DFT results

When a (110)-oriented surface of Ti-W compound TiW₆ (space group C2/m) (film 8.6 angstroms in thickness) is calculated with LDA, the theoretical band gap is 0.00 eV.
When the (010) surface of SnSi2Ge3 (space group Imm2) (12.1 Å film, hydrogen-capped) is calculated with HSEsol, the theoretical band gap is 1.14 eV.
When the (001) surface of rock-salt NbC (space group Fm-3m) (17.9 Å film) is calculated with LDA, the theoretical band gap is 0.00 eV. Experiment gives bulk NbC (NaCl type, Fm-3m) a band gap of 0 eV (a metal, no gap).
When a (110)-oriented surface of Li₂ClF (space group P4/mmm) (film 7.1 angstroms in thickness) is calculated with HSE06+D3(BJ) (remark: doubtful: the cells may differ in a second way, such as a distortion that only some of them made, so their differences needn't come from the stated change), the theoretical band gap is 7.48 eV.
When Ga₄Al₂As₃P₃ (space group P1) is calculated with GW (G₀W₀@PBEsol), the theoretical band gap is 1.97 eV.
We ran HSE06 on a (010)-oriented surface of sodium indium cobalt oxide (Na₃In₂CoO₆) (space group C2/m) (film 4.7 angstroms in thickness) and found that its theoretical band gap is 2.52 eV.
We ran PBE0@PBE on cadmium zinc sulfide (CdZnS₂) (space group P3m1) and found that its theoretical band gap is 3.19 eV.
When a (111)-oriented surface of aluminum (Al) (film 11.7 angstroms in thickness) is calculated with PBE, the theoretical band gap is 0.00 eV. Experiment gives bulk Al (Fm-3m) a band gap of 0 eV (a metal, no gap).